uranium monosilicide (USi) (space group #62), spin polarisation off; DFT (r2SCAN); volumetric mass density: 11.90 g/cc; atomisation energy per atom: 5.42 eV/atom; DOS(E$_F$): 1.368 per eV per atom; vs observed: USi (orthorhombic, Pnma): density 10.4 g/cm³ (theoretical density)
Bi$_2$CuLi$_5$ (space group #122); r2SCAN+rVV10; volumetric mass density: 6.05 g/cc; atomisation energy per atom: 2.62 eV/atom
Lu3Y2P4 (space group R-3m); DFT-PBE; volumetric mass density: 6.55 g/cc; E$_{hull}$ (compound itself excluded from the hull): 33 meV per atom; atomisation energy per atom: 5.28 eV/atom; DOS(E$_F$): 0.32 per eV per atom
V$_2$PdS$_4$ (space group #2); DFT (r2SCAN); volumetric mass density: 4.61 g/cc; atomisation energy per atom: 4.57 eV/atom
Mn$_3$Li$_2$N$_3$ (space group #59); DFT (r2SCAN); volumetric mass density: 3.98 g/cc; E$_{hull}$ (compound itself excluded from the hull): 132 meV per atom; atomisation energy per atom: 3.89 eV/atom; DOS(E$_F$): 0.28 per eV per atom
Co3Al2Si (space group P-3m1); DFT (r2SCAN); volumetric mass density: 6.53 g/cc; E$_{hull}$ (compound itself excluded from the hull): 3 meV per atom; atomisation energy per atom: 4.86 eV/atom; DOS(E$_F$): 0.32 per eV per atom
silver(I) selenide (Ag$_2$Se) (space group #227); DFT (r2SCAN); volumetric mass density: 2.68 g/cc; E$_{hull}$ (compound itself excluded from the hull): 256 meV per atom; atomisation energy per atom: 2.63 eV/atom; vs observed: Ag2Se (P212121): density 8 g/cm³, cohesive energy 2.91 eV per atom (heats of formation)
Ti$_2$S$_2$F (space group #139); DFT-PBE; volumetric mass density: 3.89 g/cc; E$_{hull}$ (compound itself excluded from the hull): 127 meV per atom; atomisation energy per atom: 5.43 eV/atom; DOS(E$_F$): 0.77 per eV per atom